Simulation summary

The La–Cu complex (La$_{\mathrm{Al}}$–Cu$_{\mathrm{i}}$) in α-Al$_2$O$_3$ in R$\bar{3}$c (charge +3, spin 1, about C1 symmetry, nucleus: Al with 6 O at 1.80 to 1.98 Å and 1 Cu at 2.27 Å, 2.27 Å from the atom with the most spin) was studied in r2SCAN on HSE06 geometries (remark: the isotropic part lacks core polarization), where its isotropic component of the aluminum-27 hyperfine interaction equals -4.92 MHz and its ²⁷Al anisotropic hyperfine constant b (A∥ = a + 2b) equals 0.66 MHz.